{"formula": "Hf(CpH)Cl adsorbed on Hf/N-terminated HfN(100)", "xc": "rev-vdW-DF2", "shortest bond from adsorbate Hf to surface N [Å]": 2.13, "shortest bond from adsorbate Hf to surface Hf [Å]": 3.10, "shortest bond from adsorbate C to surface Hf [Å]": 2.47, "shortest bond from adsorbate Cl to surface Hf [Å]": 2.65, "longest Hf-C bond length within the adsorbate [Å]": 2.48, "longest C-C bond length within the adsorbate [Å]": 1.54}
{"formula": "reaction CO* → C* + O* on Si-terminated TaSi2(10-12) precovered with 5.9 O per nm²", "case": "A = 1.53 nm²", "xc": "r²SCAN+rVV10//rev-vdW-DF2", "remark": "the same calculation in rev-vdW-DF2 missed its lab check on clean surfaces' barriers; the barrier may be too high, as the path starts above the reactants' lowest state; the surface itself rearranges; any barrier to entering the layer is left out", "energy of the transition state relative to the gas-phase reactant [eV]": -0.23}
{"formula": "amorphous In-Ga oxide (In:Ga = 1:2)", "case": "O atom (bonded to 1 In and 2 Ga; 3.41 Å from the defect) at interstitial H (charge -1; as a hydroxyl; nearest metals Ga at 2.4 Å, Ga at 2.6 Å, In at 2.6 Å, Ga at 2.7 Å and In at 3.0 Å)", "xc": "DFT (r2SCAN)", "remark": "such values missed their lab check; a learned potential made the glass; metals trap two of the electrons, and in HSE06 such forms are almost never as stable as charge +1", "quadrupole coupling C_Q of ¹⁷O [MHz]": 2.40, "field-gradient asymmetry η": 0.51}
{"formula": "β-gallium oxide", "sg": "#12", "case": "defect pair of C at the O position and Ca at the Ga position (C_O–Ca_Ga), lowest formation energy configuration for each q", "xc": "hybrid DFT (HSE06)", "remark": "the supercell may bias an open shell's anisotropy; not checked against measurements", "change in formation energy at a hydrostatic volume change of -1.5% (charge 0) [meV]": 238, "change in formation energy at a hydrostatic volume change of +1.5% (charge 0) [meV]": -242, "change in formation energy at -2% biaxial strain in the (001) plane (charge 0) [meV]": 414, "change in formation energy at +2% biaxial strain in the (001) plane (charge 0) [meV]": -421, "change in formation energy at -1% strain under uniaxial stress along [100] (charge 0) [meV]": 15, "change in formation energy at +1% strain under uniaxial stress along [100] (charge 0) [meV]": -11}
{"formula": "Mo(CH2CHCH2)Cp(CO)2 adsorbed on Mo(321) precovered with 10.8 O per nm²", "case": "A = 1.67 nm²", "xc": "rev-vdW-DF2", "remark": "an adsorbed state may be short-lived; it may split as it lands", "shortest bond from adsorbate O to surface Mo [Å]": 2.38, "longest Mo-C bond length within the adsorbate [Å]": 2.41, "longest C-C bond length within the adsorbate [Å]": 1.43, "longest C-O bond length within the adsorbate [Å]": 1.19}
{"formula": "amorphous Y2O3 network", "case": "reaction Y-O + HBr → Y-Br + H-O of one molecule with one Y-O bond, one scissile bond of 2.2 Å picked for a low-energy TS, attacked Y centre bearing 6 O, departing O bearing 4 Y at 92°, 113° and 136° to the scissile bond", "xc": "PBE0-D3(BJ) on r²SCAN+rVV10 geometries", "remark": "a learned potential made the glass", "computed gap of the cell at Γ (before the molecule comes) [eV]": 5.98}
{"formula": "4H-silicon carbide", "sg": "#186", "case": "defect pair of Al at the Si position and H at an interstitial site (Al_Si–H_i), 4H polytype, 0 charge state, Si site with 4 C neighbors at 1.88–1.89 Å", "xc": "DFT (r2SCAN)", "Bader charge of C (mean over 2 atoms 3.2 Å from the defect's centre) [e]": -2.73, "Bader charge of C (one atom 3.5 Å from the defect's centre) [e]": -2.74, "Bader charge of Si (mean over 2 atoms 3.5 Å from the defect's centre) [e]": 2.73, "Bader charge of C (one atom 4.5 Å from the defect's centre) [e]": -2.72, "Bader charge of Si (one atom 5.4 Å from the defect's centre) [e]": 2.73}
{"formula": "clean aluminum (111) surface", "case": "reaction AlMe2* → AlMe* + Me* (further dissociation; following AlMe3 → AlMe2* + Me*; the grafted Al is bonded to two Al of the surface), surface supercell of 1.10 nm²", "xc": "r²SCAN+rVV10", "remark": "not checked against measurements", "reaction energy [eV]": 0.17}
{"formula": "SiHI2 adsorbed on Ru/Si-terminated CsCl-type RuSi(110) precovered with 6.2 CO per nm²", "case": "0.97 nm² cell", "xc": "rev-vdW-DF2", "shortest bond from adsorbate I to surface Ru [Å]": 2.88, "shortest bond from adsorbate Si to surface Ru [Å]": 2.38, "longest I-Si bond length within the adsorbate [Å]": 2.58, "Si-H bond length within the adsorbate [Å]": 1.50}
{"formula": "AlN(10-10), with one NH2 on each top Al and one H on each top N", "case": "band of the scissor of NH2 bonded to Al (the higher in wavenumber of 2 such; 2 modes per cell) at the reacting site after the step N-H* + N-Hf(NH2)3* → (N)2Hf(NH2)2* + NH3 (earlier: HfCl4 binds at N-H and loses Cl as HCl, then NH3 replaces the grafted group's Cl with NH2, releasing HCl (three times)), 0.9 nm² cell", "xc": "r²SCAN+rVV10", "remark": "not checked against measurements; the product may have lower forms", "infrared intensity (per cell, field normal to the surface) [km/mol]": 19}
{"formula": "van der Waals bilayer of WSSe in AbA BcB registry with the Se sides of its two Se-W-S layers facing each other", "case": "strain: -2% biaxial, stacking order: bottom → top, anions: uppercase", "xc": "DFT-LDA", "remark": "not checked against measurements", "interlayer spacing between the facing atomic planes [Å]": 3.174, "electrostatic potential step (vacuum above minus below) [mV]": -38.4, "interlayer shear mode of rigid layers [cm-1]": 16.1, "interlayer breathing mode of rigid layers [cm-1]": 25.8, "splitting of the top two valence bands at K [meV]": 52, "mean electrostatic potential at the upper layer's atoms minus the lower's [mV]": -34.6}
{"formula": "bare Pt(111) slab", "case": "B atom (in B2H3; bonded to 2 H and B, and to 2 Pt of the surface; one of 2 alike) of reacted B2H6 (split into B2H3 (on Pt) and 3 × H (on Pt)), surface coverage 0.94 nm⁻²", "xc": "r²SCAN ΔSCF on r²SCAN+rVV10 geometries", "remark": "not checked against measurements; other products may be lower", "core-level B 1s binding-energy shift (relative to B bonded to 4 H and B in gaseous B2H6, after adding the adsorbate-free surface's work function) [eV]": -2.22, "initial-state part of the B 1s shift (relative to B bonded to 4 H and B in gaseous B2H6, after adding the adsorbate-free surface's work function) [eV]": 1.70, "final-state (screening) part of the B 1s shift (relative to B bonded to 4 H and B in gaseous B2H6, after adding the adsorbate-free surface's work function) [eV]": -3.92}
{"formula": "step HCOOH* → COOH* + H* on TMM-precovered Ru(10-15) (2.2 TMM/nm²)", "case": "1.35 nm² cell, tmm: trimethylenemethane", "xc": "r²SCAN+rVV10//rev-vdW-DF2", "remark": "the same calculation in rev-vdW-DF2 missed its lab check on clean surfaces' barriers; the layer has a lower arrangement that the search missed; the barrier may be too high, as the path starts above the reactants' lowest state; counts from the reactant's rearranged layer; the top may be too high, as its layer is in a higher form than the reactant's; the search may have missed a lower arrangement of the layer; the clean surface's value is doubtful", "energy of the transition state less that on the clean surface, both relative to the gas [eV]": 0.42}
{"formula": "SiO2 on Si0.5Ge0.5(001) strained to Si", "case": "Ge atom (bonded to 2 Si at 2.41 to 2.58 Å and 2 Ge at 2.45 to 2.46 Å; 4.2 Å from the defect's centre; 7.7 Å into the Si0.5Ge0.5 from the other interface) at interstitial H (charge -1; 7.9 Å into the Si0.5Ge0.5 from the interface) in a stack", "xc": "r²SCAN ΔSCF on HSE06 geometries", "remark": "atoms' shifts narrowly missed their lab check; one small model of the interface; the alloy is an ordered stand-in", "core-level Ge 2p binding-energy shift (relative to the same atom without the defect) [eV]": -0.71}
{"formula": "antipolar o-ZrO2 (Pbca) with 6.25% Nd cation substitution compensated by 1.56% vacancies on the O sublattice", "case": "in-plane lattice fixed to the polar phase's (111) plane at 0% biaxial strain, most stable orientation of this phase, one Zr30Nd2O63 special quasirandom structure", "xc": "r²SCAN+rVV10", "remark": "not checked against measurements", "energy relative to the polar Pca21 film [meV per formula unit]": -7.5}
{"formula": "Ir(100) surface reaction (MeCp)* + O* → cyclo[C(CH2)CHCHCHCH]* + OH*", "xc": "rev-vdW-DF2", "remark": "not checked against measurements", "reaction energy (each species adsorbed separately) [eV]": -0.47}
{"formula": "amorphous La2Si2O7 network", "case": "reaction Si-O + HF → Si-F + H-O of one molecule with one Si-O bond, bond with the minimum transition-state energy among those sampled", "xc": "rev-vdW-DF2 on r²SCAN+rVV10 geometries", "remark": "barely checked against measurements; a learned potential made the glass; probably about 0.2 eV too low, to judge by coupled cluster on molecules; the search is unsure in glasses with a metal; the molecule may have easier ways to react; the attacked bond doesn't fully break; includes the molecule's move from another atom, where it may react more easily", "activation barrier (from the molecule's lowest state beside the bond) [eV]": 0.01}
{"formula": "bare α-quartz SiO2(0001), closed by siloxane bridges", "case": "reaction Ta(NMe2)5 → Ta(NMe2)4* + NMe2* (dissociative adsorption), 1.44 nm² cell", "xc": "r²SCAN+rVV10", "remark": "another bond may react more easily; may be largely strain", "zero-point correction to the reaction energy (from the separated reactants to the product) [eV]": 0.02}
{"formula": "reaction NiCp2* → Ni(Cp)* + (Cp)* on Ni/Si-terminated NiSi(111) precovered with 1.3 (Cp) per nm²", "case": "A = 1.54 nm²", "xc": "RPBE//rev-vdW-DF2", "remark": "any barrier to entering the layer is left out; the saddle is mainly another motion than the bond's breaking", "energy of the transition state relative to the gas-phase reactant [eV]": 0.91}
{"formula": "amorphous SiO_x network with stoichiometry x = 1.75 (represented by Si40O70)", "case": "one triplet O2 molecule, at one cell's bottleneck, in a ring of 7 Si and 6 O atoms, centred 2.34 Å from the nearest atom of the undisturbed glass, closest contact O to O 2.63 Å", "xc": "transition-state theory on r²SCAN+rVV10", "remark": "not checked against measurements; the glass is a bond-switching model; the search can miss sites where the gas takes an electron or reacts; uncertain by an order of magnitude or more; a real film may be far more permeable", "log10 of the permeability in mol/(m s Pa) (that cell's, dilute gas, 200 °C)": -17.8, "log10 of the permeability in mol/(m s Pa) (that cell's, dilute gas, 400 °C)": -16.9, "log10 of the permeability in mol/(m s Pa) (that cell's, dilute gas, 900 °C)": -15.9}
{"formula": "C2H5 on Me-amd-precovered Rh(111) (2.5 Me-amd/nm²)", "case": "1.57 nm² cell, Me-amd: N,N'-dimethylacetamidinate", "xc": "rev-vdW-DF2", "remark": "this method missed its lab check on clean surfaces; the clean surface's cell may differ in width", "change in adsorption energy from the clean surface (positive if weaker) [eV]": 0.05}
{"formula": "bare W(110) slab", "case": "Si atom (bonded to N and 3 C) of intact adsorbed SiMe3(NEt2), surface coverage 0.88 nm⁻²", "xc": "r²SCAN on r²SCAN+rVV10 geometries", "remark": "the hole is probably overscreened in this small cell", "Bader charge of Si (with the core hole, counting its charge) [e]": 2.01, "adsorbate's gain of Bader electrons with the core hole (which overstates the charge transfer)": 0.43}
{"formula": "N migration toward the Al-terminated (100) face of NiAl from below", "case": "1.5 nitrogen atoms per square nanometer, reaching the best surface site from the best buried site no deeper than 2.15 Å", "xc": "r²SCAN+rVV10 + harmonic transition-state theory on rescaled rev-vdW-DF2 geometries and vibrations", "remark": "not checked against measurements", "log10 of the rate constant in s⁻¹ (200 °C)": 11.0, "log10 of the rate constant in s⁻¹ (300 °C)": 11.4, "log10 of the rate constant in s⁻¹ (400 °C)": 11.6}
{"formula": "amorphous LaAlO3 network", "case": "reaction Al-O + NH3 → Al-NH2 + H-O of one molecule with one Al-O bond, for cleavage of one typical Al–O bond of length 1.79 Å, Al center bound to 4 O, departing O bound to 2 Al and 1 La, angles at O of 93° and 126° to the bond", "xc": "rev-vdW-DF2 on r²SCAN+rVV10 geometries", "remark": "barely checked against measurements; a learned potential made the glass; other bonds change too; probably about 0.2 eV too low, to judge by coupled cluster on molecules; the search is unsure in glasses with a metal; the attacked bond doesn't fully break; includes a lasting rearrangement of the glass", "transition-state energy (relative to the free gas and the empty glass) [eV]": 2.28}
{"formula": "near-interfacial V_O in an amorphous La2O3/HfO2 bilayer, both layers amorphous", "case": "site in the amorphous HfO2 film, 3.2 Å off interface 2, CN = 3 (Hf)", "xc": "hybrid DFT (HSE06)", "remark": "one site in one model; a metastable level; not converged with the cell's size; a lower structure may be missing; this method missed its lab check; includes rebonding", "vertical level above valence band of amorphous La2O3 (charge +1 to +2) [eV]": 1.91, "relaxation energy after the vertical transition (charge +1 to +2) [eV]": 1.57, "mass-weighted displacement ΔQ between the charge states (+2/+1) [amu^½ Å]": 11.2}
{"formula": "single interstitial V atom in a-Ta39Al14N47", "case": "geometry-optimized from the largest cavities, site average", "xc": "DFT (r2SCAN)", "remark": "this method missed its lab check; a learned potential made the glass; single hops understate the barrier to diffusion", "barrier of the easiest single hop [eV]": 1.17, "solution energy at the easiest hop's saddle (against bulk V) [eV]": 2.07}
{"formula": "gas-phase reaction Cu[MeC(NMe)2] + CH3 → Cu(CH3NC(CH2)NCH3) + CH4", "case": "Me-amd: N,N'-dimethylacetamidinate", "xc": "ωB97X-D3(BJ)", "reaction entropy at 298 K and 1 bar [J/(mol K)]": -14.4, "zero-point contribution to the reaction enthalpy [kJ/mol]": 3.6}
{"formula": "an intermediate of the gas-phase protolysis WH2Cp2 + PH3 → WH2(PH2)Cp + CpH", "case": "singlet, whose only reacting bonds are the old W-C and the new W-P", "xc": "ωB97X-D3(BJ)", "W-C distance (bond that the reaction breaks) [Å]": 2.31, "W-C Mayer bond order (bond that the reaction breaks)": 2.24, "H-P distance (bond that the reaction breaks) [Å]": 2.41, "H-P Mayer bond order (bond that the reaction breaks)": 0.06, "W-P distance (bond that the reaction forms) [Å]": 2.47, "W-P Mayer bond order (bond that the reaction forms)": 1.14}
{"formula": "dangling bond on nitrogen bridging two silicon atoms, with fluorine introduced, near the interface of a Si3N4 film on (001)-oriented Si", "case": "4.1 angstroms inside the Si3N4 (amorphous) from interface 2", "xc": "hybrid DFT (HSE06)", "remark": "one site in one model", "net spin moment (charge state 0) [μB]": 0.00, "length of the F atom's shortest bond, to N (charge state 0) [Å]": 1.413, "intrinsic atomic orbital (IAO) charge of the F atom (charge state 0) [e]": -0.21}
{"formula": "HZO (HfZrO4)", "sg": "#7", "case": "defect pair of Mg at the Hf position and an O vacancy defect (Mg_Hf–v_O), polar orthorhombic phase, Hf and Zr in alternate (001) planes, charge +1, spin 1/2, on the O site with 2 Hf and 1 Zr at a mean 2.11 Å, about C1 symmetry, nucleus: Mg with 6 O at 2.06 to 2.31 Å, part of the defect, 2.21 Å from the atom with the most spin", "xc": "r²SCAN on HSE06 geometries", "remark": "this charge is never the stable one", "quadrupole coupling eQVzz/h of ²⁵Mg [MHz]": -9.11, "net spin on the atom (in its Voronoi cell) [electrons]": -0.004}
{"formula": "wurtzite indium nitride", "sg": "#186", "case": "Sr at the In position (Sr_In)", "xc": "DFT (r2SCAN)", "Bader charge of the Sr atom (defect charge 0) [e]": 1.47, "Bader charge of the Sr atom (defect charge -1) [e]": 1.45}
{"formula": "bare Ni(111) slab", "case": "surface Ni atom (bonded to 9 Ni, and to 2 C and Mo of the adsorbate; 0.1 Å above the adsorbate-free surface's top heavy atom) beside reacted Mo(CO)6 (split into C5MoO5 (on Ni) and CO (on Ni)), surface coverage 1.20 nm⁻²", "xc": "r²SCAN+rVV10", "remark": "other products may be lower", "shortest bond length Ni-Ni [Å]": 2.42, "longest bond length Ni-Ni [Å]": 2.58, "shortest bond length Ni-C (to the adsorbate) [Å]": 2.08, "longest bond length Ni-C (to the adsorbate) [Å]": 2.38, "bond length Ni-Mo (to the adsorbate) [Å]": 2.60}